one Fe atom on free-standing monolayer 1T-ZrS2 with two S vacancies, one in each face and as close as they can be (at the transition state for passing through) was studied in r²SCAN+rVV10 (remark: the spin state depends on the k-mesh), where its Hirshfeld spin population of Fe, N↑ − N↓ equals 2.17 Bohr magnetons and its net spin magnetization equals 2 Bohr magnetons.